Simulation summary

We ran LAK on r2SCAN geometries on an In atom (neighbours O at 2.05, 2.06, 2.10, 2.23 and 2.25 Å; nearest metal In at 3.24 Å; 4.91 Å from the defect) at an O vacancy (charge +1; the missing O was bonded to 2 Ga and 1 Zn; nearest metals Ga at 1.6 Å, Zn at 1.7 Å, Ga at 2.1 Å, Zn at 3.6 Å and Zn at 3.6 Å) in InGaZnO4 (amorphous, quench rate = 3 K/ps) (remark: not checked against measurements; a learned potential made the glass; the isotropic part lacks core polarization; this form is never the stable one in HSE06) and found that its isotropic ¹¹⁵In hyperfine coupling is 50.6 MHz, its principal ¹¹⁵In hyperfine value (smallest in size) is 48.9 MHz, its principal ¹¹⁵In hyperfine value (middle in size) is 49.0 MHz and its principal ¹¹⁵In hyperfine value (largest in size) is 53.9 MHz.